DFT results

At the r²SCAN+rVV10 level, CoCp(CO)2 adsorbed on α-cristobalite SiO2(101) with 4.9 Si-CH3 per nm² (coverage 0.61 × 10¹⁴ cm⁻², molecular state) shows a net atoms-in-molecules (Bader) charge on the adsorbate of 0.02 e and a ΔE_vac on adsorption of 0.30 eV.
At the PBEsol on r²SCAN+rVV10 geometries level, a free-standing HfO2 slab (parent phase: tetragonal P42/nmc, orientation: (100), cation layers: 8) (Miller indices referred to a 3.6 × 3.6 × 5.2 Å cell, 4 H2O adsorbed per 37 Å² surface cell on each side) (remark: not checked against measurements; it may have no barrier to the lower form; some molecules are loosely bound and turn easily; sensitive to the arrangement of H; only metastable) shows an absolute vacuum-level difference between the two surfaces of 0.05 eV.
According to DD-PBE0 on HSE06 geometries, the Mg-O pair (MgAl–ON) in AlN (charge +1, spin 1/2, about Cs symmetry, nucleus: Al with 4 N at 1.87 to 1.91 Å, 1.91 Å from the atom with the most spin) has a ²⁷Al nuclear quadrupole coupling constant (NQCC) of 5.36 MHz and an integrated spin magnetization in the atom's Voronoi volume of -0.001 electrons.
According to r²SCAN, interstitial H near the interface of Hf0.5Zr0.5O2/SiO2 on Si(001) (0.7 Å into the amorphous SiO2 from interface 1, the upper (001) face of Si against SiO2, bonded to 2 Si at charge +1, bonded to 1 Si at charge -1, Fermi level at the VBM of Si, against H2 molecules) (remark: one site in one model; its rebonding leaves an atom further out short of a bond; not checked against measurements) has an E_form(q = 0) of 1.23 eV.
According to DD-PBE0 on HSE06 geometries, the Al-Al pair (AlC–AlC) in C in Fd-3m (+1 charge state, S = 1/2, symmetry close to Cs) has a net unpaired spin on all aluminum atoms combined of 0.05 electrons and a net unpaired spin on all carbon atoms combined of 0.95 electrons.
At the rev-vdW-DF2 level, SiCl3 on Si-terminated NiSi2(111) with 5.2 Cl atoms per nm² preadsorbed (slab cell with a surface area of 1.15 nm²) (remark: this method missed its lab check on clean surfaces) shows a formation energy E_f with respect to gaseous HCl, SiH4 and H2 of -2.87 eV and an adsorption energy difference from the bare surface (positive if weaker) of 0.46 eV.
At the r²SCAN+rVV10 level, the removal of one surface atom as SiBr2(g) on initially clean Si(111)-(2×2) adatom–rest-atom surface after adsorption of 11.7 Br atoms per nm² (1.53 nm² slab cell) (remark: not checked against measurements; a rebuilt layer, which a real surface needn't reach; an upper bound; this coverage is unstable against its neighbours, or a lower structure was missed) shows a minimum removal energy over the sites sampled, any ligands coming from the surface of 1.06 eV.
According to DD-r²SCAN, Ge on Al's site next to a vacancy of O in α-Al2O3 in R-3c (net spin 0 μB at charge +1 and 1 μB at charge 0) (remark: such values missed their lab check) has an Eem for electron capture at q = +1 (vertical, if radiative) of 1.81 eV, a vertical defect-to-conduction-band transition energy, initial charge 0 of 4.83 eV, a vertical photoluminescence energy for hole capture at charge 0 of 5.32 eV and a vertical photoionization energy for hole emission from charge state +1 of 8.34 eV.